Simulation summary

RPBE run on CeB4 (cerium tetraboride) (space group P4/mbm) finished: Ce spin magnetic moment ms = 0.00 μ_B
r²SCANh run on CeMoO4Cl (space group Pc) finished: Ce spin magnetic moment ms = 0.95 μ_B, Mo spin magnetic moment ms = 0.00 μ_B